Calculated properties

Cd4ZnS2Se3 (Imm2); HSE; calculated smallest direct gap: 1.776 eV
Hf3ScTi4P4 (I4mm); r²SCAN; volume: 16.1 Å³/atom